Crystal & Space group & Theory & Remark & Bulk-to-shear modulus ratio & P-wave velocity V$_{P}$ [km s⁻¹] & Transverse speed of sound [km s⁻¹] & Mean sound velocity v$_{m}$ [km s⁻¹] & Θ$_{D}$ [K] & Minimum lattice thermal conductivity κ$_{min}$ [W/(m K)] \\
\hline
Pt$_{3}$Bi$_{2}$Se$_{2}$ & I2$_{1}$3, #199 & DFT (r2SCAN) & metallic, and in good metals electrons carry most of the heat & 5.39 & 2.83 & 1.09 & 1.24 & 130 & 0.35 \\
VRu2Pt & P4/mmm & DFT (r2SCAN) & metallic, and in good metals electrons carry most of the heat & 1.67 & 6.31 & 3.65 & 4.05 & 503 & 1.3 \\
Sr$_{2}$Y$_{2}$Si$_{2}$O & I4/mmm, #139 & DFT (r2SCAN) & metallic, and in good metals electrons carry most of the heat & 1.37 & 5.49 & 3.34 & 3.69 & 374 & 0.78 \\
ZrMnAl & Imma, #74 & DFT (r2SCAN) & metallic, and in good metals electrons carry most of the heat & 1.06 & 6.07 & 3.92 & 4.30 & 495 & 1.2 \\
Ti8CO3 & C2/m & DFT (r2SCAN) & metallic, and in good metals electrons carry most of the heat & 1.59 & 8.36 & 4.88 & 5.42 & 698 & 1.9 \\
Y3InO & I4/mmm & DFT (r2SCAN) & metallic, and in good metals electrons carry most of the heat & 2.24 & 4.53 & 2.40 & 2.68 & 279 & 0.64 \\
Sr$_{2}$CaP$_{2}$ & Cmc2$_{1}$, #36 & r²SCAN+rVV10 & - & 1.77 & 4.84 & 2.74 & 3.05 & 293 & 0.60 \\
Hf$_{3}$PN & Cmcm, #63 & DFT (r2SCAN) & metallic, and in good metals electrons carry most of the heat & 1.62 & 5.31 & 3.09 & 3.43 & 411 & 1.0 \\
Li2Al2Si4O11(OH)2·H2O & P1 & DFT (r2SCAN) & - & 1.41 & 6.47 & 3.91 & 4.32 & 575 & 1.6 \\
tetragonal SmPd2Si2 & I4/mmm, tetragonal & DFT (r2SCAN) & metallic, and in good metals electrons carry most of the heat & 2.25 & 5.25 & 2.78 & 3.10 & 357 & 0.90 \\
VCoPt$_{2}$ & P4/mmm, #123 & DFT (r2SCAN) & metallic, and in good metals electrons carry most of the heat & 1.73 & 5.07 & 2.90 & 3.22 & 400 & 1.1 \\
Cr$_{3}$B$_{7}$O$_{13}$Br & F$\bar{4}$3c, #219 & r²SCAN+U & - & 1.58 & 9.00 & 5.27 & 5.85 & 827 & 2.5 \\
MgZr(BO$_{3}$)$_{2}$ & R$\bar{3}$, #148 & DFT (r2SCAN) & - & 1.81 & 8.13 & 4.59 & 5.10 & 708 & 2.1 \\
MgMnP$_{2}$O$_{7}$ & P$\bar{1}$, #2 & r²SCAN+U & - & 1.48 & 5.20 & 3.10 & 3.43 & 453 & 1.2 \\
Ca2MgIn6 & P-3m1 & DFT (r2SCAN) & metallic, and in good metals electrons carry most of the heat & 3.04 & 3.37 & 1.61 & 1.81 & 181 & 0.41 \\
HfNb$_{3}$C$_{2}$As$_{2}$ & P3m1, #156 & DFT (r2SCAN) & metallic, and in good metals electrons carry most of the heat & 1.56 & 6.57 & 3.86 & 4.28 & 520 & 1.3 \\